| formula | case | theory | Wiberg index of the scissile Al–As bond to the leaving group | IAO charge on the central Al atom [e] | IAO-derived partial atomic charge on the As being displaced [e] |
|---|---|---|---|---|---|
| TS of H3O⁺-assisted aqueous acid hydrolysis of the Al–As bond in the Al(OH)2(H2O)–AsH2 cluster model of AlAs | 3 further explicit waters, etchant at 1 mol/L, hydrolysis; at this point: Al-As breaks and H transfer | ωB97M-V/SMD//B3LYP-D4 | 0.25 | 1.48 | -0.55 |